{"compound": "TiSn2PtSe8", "space_group": "P2/m", "system": "Vac_Se[0] (next to 1 Sn and 2 Ti), cell size N_atoms = 24", "method": "r2SCAN+rVV10", "mean density of states in a window of roughly ±0.4 eV centred on EF [states/eV per atom]": 0.168}
{"compound": "Ba2CuO3", "space_group": "Immm", "system": "Bi_Cu, 1-in-5 replacement", "method": "HSE06", "remark": "doubtful: the average over energy may be far from the value at the Fermi level itself, and can even change the other way", "mean density of states in a window of roughly ±0.4 eV centred on EF [states/eV per atom]": 0.095}